Simulation summary

Calculations on LiAl2O4 (Fd-3m) with r²SCAN yield a volume per atom of 9.3 Å^3/atom.